Simulation summary

wolframite-type ScTaO4 [P2/c, No. 13] by HSE06 with spin-orbit coupling → Eg (HSE06+SOC) 5.80 eV, HSE06 topological band gap 0.00 eV
alpha-quartz BeF2 [P3121] by HSE06 with spin-orbit coupling → Eg (HSE06+SOC) 10.77 eV